Q: What does DFT (r2SCAN) give for O₉Ta₃Y (P1, triclinic)?
A: The elastic stiffness constant C45 is -3.5 GPa, the elastic stiffness constant C46 is -3.4 GPa and the elastic stiffness constant C56 is 1.1 GPa.

Task: estimate the DFT (r2SCAN) result for Zr3Ti (P63/mmc).
Answer: elastic stiffness constant C11 156 GPa, elastic stiffness constant C12 67.1 GPa, elastic stiffness constant C13 67.6 GPa, elastic stiffness constant C33 170 GPa and elastic stiffness constant C44 38.0 GPa

Task: estimate the DFT (r2SCAN) result for B₄GdRh₄ (P4₂/nmc, tetragonal).
Answer: elastic stiffness constant C11 436 GPa, elastic stiffness constant C12 142 GPa, elastic stiffness constant C13 151 GPa, elastic stiffness constant C33 414 GPa, elastic stiffness constant C44 74.2 GPa and elastic stiffness constant C66 100 GPa

Task: estimate the r2SCAN+rVV10 result for ordered KTe₀.₅S₁.₅ (P2₁/c, monoclinic).
Answer: elastic stiffness constant C11 36.8 GPa, elastic stiffness constant C12 4.2 GPa, elastic stiffness constant C13 6.7 GPa, elastic stiffness constant C22 22.4 GPa, elastic stiffness constant C23 14.7 GPa and elastic stiffness constant C33 30.7 GPa

Q: What does DFT (r2SCAN) give for Mn₃Rh₁₃ (Amm2, orthorhombic)?
A: The elastic stiffness constant C11 is 348 GPa, the elastic stiffness constant C12 is 170 GPa, the elastic stiffness constant C13 is 169 GPa, the elastic stiffness constant C22 is 349 GPa, the elastic stiffness constant C23 is 176 GPa and the elastic stiffness constant C33 is 352 GPa.

Task: estimate the r2SCAN+U result for Sr2MnTeO6 (P21/c).
Answer: elastic stiffness constant C44 73.3 GPa, elastic stiffness constant C55 73.0 GPa, elastic stiffness constant C66 51.0 GPa, elastic stiffness constant C15 -3.5 GPa, elastic stiffness constant C25 1.9 GPa and elastic stiffness constant C35 -0.8 GPa

Q: What does DFT (r2SCAN) give for Mo₆TaV (P4/mmm, tetragonal)?
A: The elastic stiffness constant C11 is 393 GPa, the elastic stiffness constant C12 is 218 GPa, the elastic stiffness constant C13 is 156 GPa, the elastic stiffness constant C33 is 457 GPa, the elastic stiffness constant C44 is 88.8 GPa and the elastic stiffness constant C66 is 152 GPa.

Task: estimate the r2SCAN+rVV10 result for C₈H₁₀BrNO (P1̄, triclinic).
Answer: elastic stiffness constant C45 -2.1 GPa, elastic stiffness constant C46 1.5 GPa and elastic stiffness constant C56 -0.7 GPa

Task: estimate the DFT (r2SCAN) result for AlLa₃Pd₆Zn₂ (P3̄m1, trigonal).
Answer: elastic stiffness constant C11 125 GPa, elastic stiffness constant C12 68.7 GPa, elastic stiffness constant C13 46.0 GPa, elastic stiffness constant C33 101 GPa, elastic stiffness constant C44 1.8 GPa and elastic stiffness constant C14 7.1 GPa

Task: estimate the r2SCAN+rVV10 result for C₁₈H₁₆CoN₆O₂S₂ (P1̄, triclinic).
Answer: elastic stiffness constant C45 -4.5 GPa, elastic stiffness constant C46 1.0 GPa and elastic stiffness constant C56 -5.4 GPa

Q: What does DFT (r2SCAN) give for V3P (P42/n)?
A: The elastic stiffness constant C16 is -5.6 GPa.

Q: What does r2SCAN+rVV10 give for MnS₆V₂ (C2/m, monoclinic)?
A: The elastic stiffness constant C44 is 35.9 GPa, the elastic stiffness constant C55 is 35.1 GPa, the elastic stiffness constant C66 is 27.7 GPa, the elastic stiffness constant C15 is 17.6 GPa, the elastic stiffness constant C25 is 8.9 GPa and the elastic stiffness constant C35 is 30.1 GPa.

Task: estimate the r2SCAN+U result for CoMnO₈P₂ (P2₁/m, monoclinic).
Answer: elastic stiffness constant C44 40.3 GPa, elastic stiffness constant C55 53.6 GPa, elastic stiffness constant C66 29.8 GPa, elastic stiffness constant C15 3.3 GPa, elastic stiffness constant C25 -4.3 GPa and elastic stiffness constant C35 2.2 GPa

Task: estimate the DFT (r2SCAN) result for Mo₅V₅W₂ (C2/m, monoclinic).
Answer: elastic stiffness constant C11 425 GPa, elastic stiffness constant C12 161 GPa, elastic stiffness constant C13 159 GPa, elastic stiffness constant C22 360 GPa, elastic stiffness constant C23 226 GPa and elastic stiffness constant C33 358 GPa

Q: What does DFT (r2SCAN) give for AgAs₂LaZn (P3m1, trigonal)?
A: The elastic stiffness constant C11 is 129 GPa, the elastic stiffness constant C12 is 45.5 GPa, the elastic stiffness constant C13 is 46.6 GPa, the elastic stiffness constant C33 is 128 GPa, the elastic stiffness constant C44 is 4.2 GPa and the elastic stiffness constant C14 is -2.0 GPa.

Q: What does r2SCAN+rVV10 give for AsSb₂Se₃Y₆ (C2/m, monoclinic)?
A: The elastic stiffness constant C46 is -11.6 GPa.